LAK on r2SCAN geometries predicts that a Zn atom (bonded to 4 O; 3.99 Å from the defect) at interstitial H (charge -1; as a hydroxyl; nearest metals Zn at 2.5 Å, Ga at 2.7 Å, Ga at 2.8 Å, Zn at 2.8 Å and In at 2.9 Å) in InGaZnO4 (amorphous, quench rate = 3 K/ps) (remark: such values missed their lab check; a learned potential made the glass; metals trap two of the electrons, and in HSE06 such forms are almost never as stable as charge +1) has a quadrupole coupling C_Q of ⁶⁷Zn of -18.5 MHz.